the reaction Ru(acac)3* → Ru(acac)2* + acac* on Ru(10-15) precovered with 10.6 B per nm², 1.69 nm² cell, acac: acetylacetonate by RPBE//rev-vdW-DF2 (remark: the surface itself rearranges; the program warned about an electronic state; the search may have missed a lower arrangement of the layer; DFT didn't follow the whole path) → activation barrier from the adsorbed reactant 0.82 eV
HCl* → Cl* + H* elementary step on the (10-12) facet of NbSi₂ (Si termination, 13.7 F/nm² precoverage), in-plane cell area 1.53 nm² by optB88-vdW//rev-vdW-DF2 (remark: the same calculation in rev-vdW-DF2 missed its lab check on clean surfaces' barriers; the surface itself rearranges; the layer rearranges into a higher form than its reference, and a lower one may exist; may include a further rebuilding of the surface) → activation barrier from the adsorbed reactant 0.37 eV, reverse activation barrier from the separately adsorbed products 1.34 eV
reaction Ni(CH3C(O)CHC(CH2)O)(acac)* → Ni(acac)* + CH3C(O)CHC(CH2)O* on Al-terminated Ni2Al3(10-11), acac: acetylacetonate by RPBE//rev-vdW-DF2 (remark: the barrier may be far too high, as the path may not begin at the reactant's lowest pose) → activation barrier from the adsorbed reactant 0.76 eV
CH₃O* → HCHO* + H* on the Al-terminated D0₂₃ ZrAl₃(110) surface by RPBE//rev-vdW-DF2 → activation barrier from the adsorbed reactant 2.10 eV
Pt(CH₂CHCH₂)₂* dissociation to Pt(CH₂CHCH₂)(CH₂CCH₂)* + H* at the (111) surface of platinum by optB88-vdW//rev-vdW-DF2 (remark: the same calculation in rev-vdW-DF2 missed its lab check) → activation barrier from the adsorbed reactant 0.84 eV, energy of the transition state relative to the gas-phase reactant -2.45 eV
reaction Hf(N(CH3)2)2Cp(NH)* → Hf(N(CH3)2)Cp(NH)* + N(CH3)2* on Hf/N-terminated HfN(100) by r2SCAN+rVV10//rev-vdW-DF2 (remark: the same calculation in rev-vdW-DF2 missed its lab check) → activation barrier from the adsorbed reactant 0.53 eV
reaction Al(N(CH3)2)3* → Al(N(CH3)2)2* + N(CH3)2* on Al/Ni-terminated NiAl(110) precovered with 1.2 iPr-amd per nm², 1.64 nm² cell, iPr-amd: N,N'-diisopropylacetamidinate by optB88-vdW//rev-vdW-DF2 (remark: the same calculation in rev-vdW-DF2 missed its lab check on clean surfaces' barriers) → activation barrier from the adsorbed reactant 0.83 eV, energy of the transition state less that on the clean surface, both relative to the gas 0.92 eV
Si loss from SiC(CH₃)(NCH₃)₂* to give Me-amd* + Si* on the Ni(111) facet, Me-amd: N,N'-dimethylacetamidinate by r2SCAN+rVV10//rev-vdW-DF2 (remark: the same calculation in rev-vdW-DF2 missed its lab check; the saddle has no imaginary mode on a rigid slab) → activation barrier from the adsorbed reactant 0.05 eV
reaction Si2Cl6* → 2 SiCl3* on Si-terminated PtSi(011) (axes b < a < c) precovered with 5.7 Cl per nm², in-plane cell area 1.58 nm² by rev-vdW-DF2 (remark: this method missed its lab check on clean surfaces' barriers; the surface itself rearranges; the layer rearranges into a higher form than its reference, and a lower one may exist; a lower path, on which other bonds change too, may exist) → activation barrier from the adsorbed reactant 3.69 eV
reaction Rh(hfac)(CO)2* → Rh(CO)2* + hfac* on Rh(111) precovered with 7.6 H per nm², 1.57 nm² cell, hfac: hexafluoroacetylacetonate by optB88-vdW//rev-vdW-DF2 (remark: the same calculation in rev-vdW-DF2 missed its lab check on clean surfaces' barriers; the barrier may be too high, as the path starts above the reactants' lowest state) → activation barrier from the adsorbed reactant 0.89 eV, energy of the transition state relative to the gas-phase reactant -2.21 eV, energy of the transition state less that on the clean surface, both relative to the gas 0.30 eV
reaction Ti(CH3)(Cp)* → Ti(CH3)* + (Cp)* on Si/Ti-terminated C54-TiSi2(131) (axes a < b < c) by rev-vdW-DF2 (remark: this method missed its lab check; the saddle has no imaginary mode on a rigid slab; the surface itself rearranges; the barrier may be too low, as DFT didn't follow the whole path; a much lower path may exist; DFT didn't follow the whole path) → activation barrier from the adsorbed reactant 1.89 eV
SiH₃Cl* → SiH₂Cl* + H* on Co/Si-terminated CoSi(100) with 2.6 acac per nm², 1.56 nm² cell, acac: acetylacetonate by optB88-vdW//rev-vdW-DF2 (remark: the same calculation in rev-vdW-DF2 missed its lab check on clean surfaces' barriers; the barrier may be too high, as the path starts above the reactants' lowest state) → activation barrier from the adsorbed reactant 0.47 eV, reverse activation barrier from the separately adsorbed products 0.79 eV, energy of the transition state relative to the gas-phase reactant -0.10 eV
dissociation step *Al(CH₃)₂ClF → *Al(CH₃)ClF + *CH₃ on the (110) facet of RuAl terminated by both Al and Ru by r2SCAN+rVV10//rev-vdW-DF2 (remark: the same calculation in rev-vdW-DF2 missed its lab check; an adsorbate has partly split; the barrier may be too low, as DFT didn't follow the whole path; the slab's lower magnetic state isn't used) → activation barrier from the adsorbed reactant 0.23 eV
the reaction CH2* → CH* + H* on Si-terminated MnP-type RhSi(011) (axes b < a < c) precovered with 12.6 Si per nm², 1.58 nm² cell by optB88-vdW//rev-vdW-DF2 (remark: the same calculation in rev-vdW-DF2 missed its lab check on clean surfaces' barriers; the search may have missed a lower arrangement of the layer) → activation barrier from the adsorbed reactant 1.42 eV, reverse activation barrier from the separately adsorbed products 1.81 eV, energy of the transition state less that on the clean surface, both relative to the gas -0.77 eV
reaction Al(N(CH3)2)2I* → Al(N(CH3)2)I* + N(CH3)2* on Al/Cu-terminated θ-CuAl2(101) by RPBE//rev-vdW-DF2 → activation barrier from the adsorbed reactant 0.52 eV, energy of the transition state relative to the gas-phase reactant -0.38 eV
the reaction Si3H8* → SiH3SiHSiH3* + H* on Si-terminated tetragonal MoSi2(112) precovered with 14.5 F per nm², 1.24 nm² cell by optB88-vdW//rev-vdW-DF2 (remark: the same calculation in rev-vdW-DF2 missed its lab check on clean surfaces' barriers; the surface itself rearranges; the layer rearranges into a lower form than its reference; the layer has a lower arrangement that the search missed; counts from the reactant's rearranged layer; may include a further rebuilding of the surface) → activation barrier from the adsorbed reactant 1.29 eV
SiH₃Cl* → SiH₃* + Cl* on O-precovered, Si-terminated tetragonal WSi₂(112) (12.9 O/nm²), in-plane cell area 1.24 nm² by optB88-vdW//rev-vdW-DF2 (remark: the same calculation in rev-vdW-DF2 missed its lab check on clean surfaces' barriers; the surface itself rearranges; it may split as it lands; may include a further rebuilding of the surface) → activation barrier from the adsorbed reactant 1.60 eV
formation of SiCl₃* and Cl* from SiCl₄* on the Ni/Si-terminated NiSi(111) slab with CO preadsorbed at a surface density of 6.9 nm⁻², in-plane cell area 1.16 nm² by rev-vdW-DF2 (remark: this method missed its lab check on clean surfaces' barriers; the surface itself rearranges) → activation barrier from the adsorbed reactant 1.67 eV, energy of the transition state relative to the gas-phase reactant 1.16 eV, energy of the transition state less that on the clean surface, both relative to the gas 1.05 eV
CF₃CHO* → CF₃CO* + H* on Ir(111) precovered with 2.9 I/nm², in-plane cell area 1.03 nm² by optB88-vdW//rev-vdW-DF2 (remark: the same calculation in rev-vdW-DF2 missed its lab check on clean surfaces' barriers; only an estimate, as no saddle converged) → activation barrier from the adsorbed reactant 0.19 eV, reverse activation barrier from the separately adsorbed products 0.63 eV
the reaction Ni(CH2CHCH2)(Cp)* → Ni(CH2CHCH2)* + (Cp)* on Si-terminated NiSi2(111) precovered with 7.8 Cl per nm², 1.15 nm² cell by optB88-vdW//rev-vdW-DF2 (remark: the same calculation in rev-vdW-DF2 missed its lab check on clean surfaces' barriers; the surface itself rearranges; the layer rearranges into a higher form than its reference, and a lower one may exist; DFT didn't follow the whole path) → activation barrier from the adsorbed reactant 2.63 eV, energy of the transition state relative to the gas-phase reactant 1.79 eV
SiF₄(a) → SiF₃(a) + F(a) on the Si-terminated (110) face of Mo₅Si₃ by r2SCAN+rVV10//rev-vdW-DF2 (remark: the same calculation in rev-vdW-DF2 missed its lab check) → activation barrier from the adsorbed reactant 0.85 eV, energy of the transition state relative to the gas-phase reactant 0.57 eV
reaction IrF6* → IrF5* + F* on Si-terminated IrSi(011) (axes b < a < c) precovered with 3.8 N(CH3)2 per nm², in-plane cell area 1.57 nm² by optB88-vdW//rev-vdW-DF2 (remark: the same calculation in rev-vdW-DF2 missed its lab check on clean surfaces' barriers; the layer rearranges into a higher form than its reference, and a lower one may exist) → activation barrier from the adsorbed reactant 0.41 eV
the reaction SiCl4* → SiCl3* + Cl* on Si-terminated TaSi2(10-12) precovered with 6.5 I per nm², 1.53 nm² cell by RPBE//rev-vdW-DF2 (remark: the surface itself rearranges; an adsorbed state may be short-lived; the barrier may be too high, as the path starts above the reactants' lowest state; the layer rearranges into a higher form than its reference, and a lower one may exist; the search may have missed a lower arrangement of the layer; DFT didn't follow the whole path; the reactant is unbound in this method, so this means little) → activation barrier from the adsorbed reactant 4.02 eV
(CH₃)₃CNH₂(ads) → (CH₃)₃CNH(ads) + H(ads) on acetylacetonate-covered Mo(110) (2.3 ligands/nm²), 1.75 nm² cell, acac: acetylacetonate by optB88-vdW//rev-vdW-DF2 (remark: the same calculation in rev-vdW-DF2 missed its lab check on clean surfaces' barriers; the layer has a lower arrangement that the search missed; the barrier may be too high, as the path starts above the reactants' lowest state) → activation barrier from the adsorbed reactant 1.19 eV
H₂* → 2 H* on silicon-terminated Mo₃Si(110) precovered with 8.9 chlorine atoms per square nanometre, in-plane cell area 1.35 nm² by rev-vdW-DF2 (remark: this method missed its lab check on clean surfaces' barriers; the saddle has no imaginary mode on a rigid slab; the saddle is mainly another motion than the bond's breaking) → activation barrier from the adsorbed reactant 0.51 eV, reverse activation barrier from the separately adsorbed products 0.93 eV, energy of the transition state relative to the gas-phase reactant 0.46 eV
Al(CH₃)₃* → Al(CH₃)₂* + CH₃* on Al/Rh-terminated RhAl(110) with 15.8 Rh/nm² preadsorbed, in-plane cell area 1.01 nm² by r2SCAN+rVV10//rev-vdW-DF2 (remark: the same calculation in rev-vdW-DF2 missed its lab check on clean surfaces' barriers; a bond is so stretched that an adsorbate may be little more than its pieces; an adsorbed state may be short-lived; it may split as it lands; only an estimate, as no saddle converged; further bonds break past the saddle) → activation barrier from the adsorbed reactant 0.14 eV
the reaction Ni(CH2CHCH2)(Cp)* → Ni(CH2CCH2)(Cp)* + H* on Ni-terminated δ-Ni2Si(100) (axes b < a < c) precovered with 13.4 Si per nm², 1.05 nm² cell by optB88-vdW//rev-vdW-DF2 (remark: the same calculation in rev-vdW-DF2 missed its lab check on clean surfaces' barriers; the surface itself rearranges) → activation barrier from the adsorbed reactant 2.54 eV, energy of the transition state relative to the gas-phase reactant 0.21 eV
SiBr₂N(CH₃)₂(ads) → N(CH₃)₂(ads) + SiBr₂(ads) on ScSi(010) (Sc/Si termination, cell axes c < a < b) by RPBE//rev-vdW-DF2 (remark: only an estimate, as no saddle converged; further bonds break past the saddle) → activation barrier from the adsorbed reactant 0.56 eV
Co(CH₂CHCH₂)(CO)₃_ad → Co(CO)₃_ad + CH₂CHCH₂_ad on I-precovered CoSi₂(111) (Si-term., 6.1 I_ad/nm²), in-plane cell area 1.49 nm² by r2SCAN+rVV10//rev-vdW-DF2 (remark: the same calculation in rev-vdW-DF2 missed its lab check on clean surfaces' barriers; the barrier may be far too high, as the path may not begin at the reactant's lowest pose; the layer rearranges into a higher form than its reference, and a lower one may exist; the search may have missed a lower arrangement of the layer; a lower path may have been missed) → activation barrier from the adsorbed reactant 1.38 eV, energy of the transition state relative to the gas-phase reactant 0.87 eV
reaction Al(C2H5)3* → Al(C2H5)2* + C2H5* on Al-terminated γ-TiAl(110) precovered with 6.6 C2H5 per nm², in-plane cell area 1.37 nm² by rev-vdW-DF2 (remark: this method missed its lab check on clean surfaces' barriers; the surface itself rearranges; an adsorbed state may be short-lived; the barrier may be too high, as the path starts above the reactants' lowest state; the saddle has no imaginary mode on a rigid slab; the layer rearranges into a higher form than its reference, and a lower one may exist; may include a further rebuilding of the surface) → activation barrier from the adsorbed reactant 3.08 eV